Calculated properties

Ba3Bi2O7 (space group I4/mmm), (103) surface, ending in half a plane of Ba over O
functional: r²SCAN
workfunction: 2.73 eV

MgPd$_2$PtO$_6$ (space group Cmmm), (021)-oriented surface, 2 O termination above O
functional: r²SCAN
workfunction: 5.93 eV

Li$_{23}$Sr$_6$ (space group Fm-3m), (111)-oriented surface, 3 Li termination above Li
functional: r²SCAN
workfunction: 2.90 eV

LaSi10 (space group P63/mmc), (0001) surface, ending in LaSi10 over LaSi10
functional: r²SCAN
workfunction: 4.20 eV

Sc$_3$Ni$_2$Si$_3$ (space group Cmcm), (001)-oriented surface, Sc termination above Ni
functional: r²SCAN
workfunction: 3.07 eV

LaCuSn (space group P6$_3$/mmc), (10-12)-oriented surface, CuSn termination above 2 La
functional: r²SCAN
workfunction: 3.22 eV

MoCo$_3$Al$_2$ (space group P4/mmm), (001)-oriented surface, Al termination above Co
functional: r²SCAN
workfunction: 4.09 eV

hexagonal perovskite Ba$_3$NiIr$_2$O$_9$, (0001)-oriented surface, Ni termination above BaO$_3$
functional: r²SCAN
workfunction: 4.17 eV

Sr$_3$RuO$_6$ (space group R-3), (10-11)-oriented surface, O termination above Sr
functional: r²SCAN
workfunction: 4.20 eV

Sc4MgPd5 (space group P4/mmm), (100) surface, ending in Sc4Mg over 5 Pd
functional: r²SCAN
workfunction: 3.49 eV

PdPt$_2$ (space group I4/mmm), (001)-oriented surface, Pd termination above Pt
functional: r²SCAN
workfunction: 5.02 eV

HfRuGe (space group P-62m), (11-21)-oriented surface, 2 Ge termination above 2 Hf
functional: r²SCAN
workfunction: 4.31 eV